First-principles data

formula, symmetry, system, functional, remark, result
rhombohedral ordered GaTe0.5S0.5, "R-3m, rhombohedral", under biaxial strain of +0.5% in the (10-10) plane, DFT (r2SCAN), -, electronic density of states near the Fermi level (within about 0.2 eV) 0.428 states/eV per atom; ⟨v_F⟩ 8.333 10⁵ m/s; strain energy per atom 0.352 meV/atom; mean biaxial stress (tension positive) 0.473 GPa
hexagonal SnZr2O3, "P-6m2, hexagonal", -, DFT (PBE), doubtful: it relaxed to a cell whose proportions differ from the given one's by over 8%, electronic density of states near the Fermi level (within about 0.2 eV) 0.627 states/eV per atom
orthorhombic Sn4Cu, "Ccce, orthorhombic", under biaxial strain of +1% in the (001) plane, DFT-LDA, doubtful, electronic density of states near the Fermi level (within about 0.2 eV) 0.405 states/eV per atom
tetragonal ZnPd2Ti, "P4/mmm, tetragonal", -, SCAN, -, electronic density of states near the Fermi level (within about 0.2 eV) 0.717 states/eV per atom; ⟨v_F⟩ 3.356 10⁵ m/s
PtNiGe, I-4m2, -2.25% biaxial strain in the (001) plane, DFT (PBE), -, electronic density of states near the Fermi level (within about 0.2 eV) 0.366 states/eV per atom; ⟨v_F⟩ 7.971 10⁵ m/s; strain energy per atom 7.330 meV/atom; mean biaxial stress (tension positive) -3.123 GPa
trigonal GeSn2C3, "P3m1, trigonal", P = 8 GPa, DFT (r2SCAN), -, electronic density of states near the Fermi level (within about 0.2 eV) 0.236 states/eV per atom
Mn2Fe2PdNi3, Pmmm, -, DFT (PBEsol), -, electronic density of states near the Fermi level (within about 0.2 eV) 1.109 states/eV per atom; spin polarization near E_F -43.92 %; largest local spin magnetic moment μ_spin 3.208 Bohr magnetons
anatase-type IrO2, -, -, WC, -, electronic density of states near the Fermi level (within about 0.2 eV) 0.585 states/eV per atom